Calculated properties

Task: estimate the PBEsol result for Ba2RhTaO6 (Fm-3m, cubic) (remark: doubtful).
Answer: static dielectric constant ε0 21.4